Hf$_5$TaAlC$_3$ (P3m1, no. 156) by DFT-PBEsol => density of states N(E) averaged over approximately E$_F$ ± 0.2 eV 0.525 states/eV per atom
HfSSe, 2D sheet by HSE06@PBE => calculated lowest direct bandgap 2.646 eV
Ca$_4$Hf$_3$O$_{10}$ (I4/mmm, no. 139) by mBEEF => average volume per atom 14 Å³/atom
LuF3 (Pm-3m), +1.2% uniaxial strain along [001] by WC => strain energy 1.809 meV atom⁻¹, longitudinal stress in uniaxial tension (+) or compression (−) 2.418 GPa